PET-MAD-S 1.6+D3(BJ) (machine-learned potential) run on AgCuGa2Te3Se (P1), P1 order with 67% unlike pairs finished: mean atomic volume = 27.0 Å³ per atom